amorphous In-Ga mixed oxide with a molar In-to-Ga ratio of 1:2, Ga atom (bonded to 4 O; 3.68 Å from the defect) at an O vacancy (charge 0; the missing O was bonded to 1 In and 2 Ga; nearest metals Ga at 1.6 Å, In at 1.7 Å, Ga at 1.9 Å, Ga at 3.0 Å and Ga at 3.4 Å) / r2SCAN meta-GGA (remark: not checked against measurements; a learned potential made the glass; with the core hole its sign may differ) / initial-state Ga 1s core-level binding energy shift relative to the Ga average in the defect-free film 0.28 eV / ΔEB(Ga 1s, initial state) with respect to the same site in the defect-free cell 0.10 eV
zinc-blende SiGe, point defect Cr_Si, an ordered alloy, charge 0, spin 1, about Td symmetry, nucleus: Ge with 4 Si at 2.40 Å, 6.05 Å from the atom with the most spin, mean of 12 alike / PBEsol on HSE06 geometries (remark: may be spin-contaminated; the isotropic part lacks core polarization) / ⁷³Ge Fermi contact hyperfine interaction 0.74 MHz / ⁷³Ge dipolar hyperfine constant T (A∥ = a_iso + 2T) 0.33 MHz
antiparallel vdW heterojunction of 1L CdCl2 on 1L SnSe2 during interlayer slip from AbC-AcB to AbC-BaC, stacking written from the bottom layer up, anion sites capitalized, lattice mismatch fully accommodated by strain / DFT-LDA (remark: not checked against measurements) / lattice constant 3.763 angstrom / change in the electrostatic potential offset (upper vacuum plateau minus lower) -7.3 mV / 2D ferroelectric polarization (half the magnitude of the out-of-plane dipole change per area on switching) 0.032 pC/m / sliding barrier per cell (AbC AcB start) 13.98 meV per unit cell / energy barrier per unit area for interlayer sliding away from AbC AcB stacking 1.140 meV/Å^2 / sliding barrier per cell (AbC BaC start) 12.14 meV per unit cell
SiH3 adsorbed on Si-terminated tetragonal MoSi2(112) precovered with 1.8 C6H6 per nm², 1.65 nm² cell / RPBE//rev-vdW-DF2 (remark: the same calculation in rev-vdW-DF2 missed its lab check on clean surfaces; an adsorbed state may be short-lived; the clean surface's cell may differ in width) / coverage-induced change in adsorption energy from the clean surface (positive if weaker) 0.34 eV
otherwise H-covered diamond(110), reaction H(g) + NH2* → NH* + H2(g) (abstraction by a radical) at a surface C atom, a neighbouring C bears H, 1.07 nm² cell / rev-vdW-DF2//r²SCAN+rVV10 (remark: not checked against measurements) / ΔE_ads before reaction (negative if bound) -0.26 eV / reaction energy after desorption of the gaseous product, relative to the separated reactants -0.61 eV / reaction energy to the adsorbed product state, referenced to the separated reactants, before desorption -0.67 eV / desorption energy E_des (gaseous product) 0.07 eV
clean NiSi(010) (Pnma setting, b the shortest axis), Ti atom (bonded to 4 O, and to Si of the surface) of intact adsorbed Ti(OiPr)4, adsorbed at a surface density of 0.44 × 10¹⁴ per cm² / r²SCAN ΔSCF on r²SCAN+rVV10 geometries (remark: not checked against measurements; the thin slab distorts; the surface is metastable, as it has a lower form; partly dissociated, with a bond stretched by over 18%; less sure for a transition metal in a compound) / core-level Ti 2p3/2 binding-energy shift (relative to Ti bonded to 4 O in gaseous Ti(OiPr)4, after adding the adsorbate-free surface's work function) -1.81 eV / initial-state part of the Ti 2p3/2 shift (relative to Ti bonded to 4 O in gaseous Ti(OiPr)4, after adding the adsorbate-free surface's work function) 1.93 eV / final-state (screening) part of the Ti 2p3/2 shift (relative to Ti bonded to 4 O in gaseous Ti(OiPr)4, after adding the adsorbate-free surface's work function) -3.74 eV
hydroxylated wurtzite ZnO(10-10), with 3.0 terminal OH, 3.0 bridging OH and 3.0 H2O per nm², etch step *Zn + *OH + HBr(g) → *Zn-Br + H2O(g) (HBr turning OH into H2O), 1.34 nm² cell / r²SCAN+rVV10 / highest occupied level of the slab relative to the vacuum level before reaction -5.85 eV / slab LUMO energy vs. vacuum before the reaction step -4.08 eV / vacuum-referenced energy of the slab's highest occupied state after reaction and desorption of any volatile product -6.21 eV / lowest unoccupied energy level of the slab relative to vacuum after the reaction step and removal of any gaseous product -4.43 eV
BN, N PKA, hexagonal BN structure, bonded to 3 B, 192-atom cell at 0 K, at r2SCAN+rVV10's lattice, kicked about 3° off [-1010], 3° from pointing at a bonded neighbour, on a line that passes 0.1 Å from the B atom 1.4 Å ahead, one trajectory after a recoil of 88.7 eV / RPBE on r²SCAN geometries (remark: not checked against measurements) / stored energy E_stored of the displacement damage after structural relaxation 10.30 eV
pristine Cu2O(111), surface Cu atom (bonded to O; 1.1 Å below the adsorbate-free surface's top heavy atom; one of 4 alike) beside reacted 1,3-dimethylimidazol-2-ylidene (turned into C5H8N2O (with O from the slab, with no bond to the surface)), adsorbed at a surface density of 0.81 × 10¹⁴ per cm² / r²SCAN on r²SCAN+rVV10 geometries (remark: another termination may be more stable; the surface is metastable, as it has a lower form; includes a rearrangement of the slab; other products may be lower) / ground-state QTAIM charge of Cu 0.26 e / net Bader charge of the core-ionized copper atom, core-hole charge included 0.77 e / difference between the highest and lowest initial-state Cu 2p3/2 shifts of like atoms 0.27 eV
bulk CuBr (F-43m), etch reaction CuBr(s) + 2 pyridine(g) → CuBr(py)2(g) (py = pyridine) / r²SCAN+rVV10 / overall ΔE per removed atom -0.11 eV
Zn_Cu defect 5.4 Å below the Cu(100) surface / BEEF-vdW on rescaled rev-vdW-DF2 geometries (remark: the same calculation in rev-vdW-DF2 missed its lab check on pure metals) / substitutional energy of Zn at the Cu site (μ_Zn and μ_Cu from the pure solids) -0.24 eV
Ti-doped t-HfO2 (P42/nmc, 12.5% Ti on cation sites), lattice-matched to the polar phase's (001) plane under +2% biaxial strain, own minimum-energy orientation, cation disorder from a single Hf28Ti4O64 SQS / HSE06 on r²SCAN+rVV10 geometries (remark: not checked against measurements; the tetragonal cell is distorted, and is tetragonal only on average) / HOMO offset relative to the polar Pca2_1 film, with levels aligned at the anions -0.07 eV / lowest unoccupied level relative to that of the polar Pca21 film, aligned at the anions 0.31 eV
model 2 of an O vacancy with added 2 F near the a-HfO2/a-SiO2 interface, within non-crystalline HfO2, 0.3 Å from interface no. 1 / HSE06 hybrid DFT (remark: one site in one model; a lower structure may be missing; not checked against measurements) / dissociation energy into 2 separate interstitial F atoms 5.5 Å into amorphous SiO2 (positive if bound), Fermi level at the valence band maximum of amorphous HfO2 2.73 eV / binding energy (positive if bound) relative to 2 separate atoms of interstitial F 5.5 Å into the amorphous SiO2, Fermi level at mid-gap of amorphous HfO2 5.23 eV
Ge, point defect Au_Ge, at the measured lattice, charge -2, spin 1/2, about Cs symmetry, nucleus: Ge with 4 Ge at 2.45 to 2.46 Å, 6.03 Å from the atom with the most spin, mean of 2 alike / PBEsol on HSE06 geometries (remark: not a gapped ground state in this method; sensitive to the k-mesh) / Voronoi spin population of the atom 0.027 electrons
V_Al near the Si3N4/Al0.25Ga0.75N interface on the polar faces of Al0.25Ga0.75N, depth 5.8 Å into Al0.25Ga0.75N from interface 1 (metal-face Al0.25Ga0.75N(0001)/Si3N4 interface), bonded to 4 N / HISS (remark: one site in one model; a metastable level in HSE06; the defect moves or rebonds away from this site; the same calculation in HSE06 missed its lab check) / energy of the +3/+2 transition level relative to the valence-band edge of Al0.25Ga0.75N 1.70 eV
interstitial Ta atom in amorphous hydrogenated silicon carbonitride, a-SiCN:H, containing 39 at.% H, charge state 0, ground-state site in each structural model, averaged over models / r²SCAN+rVV10 on r²SCAN geometries (remark: not checked against measurements; the glass is a bond-switching model) / E_sol vs. bulk Ta 2.05 eV / solution energy referenced to the isolated Ta atom -6.25 eV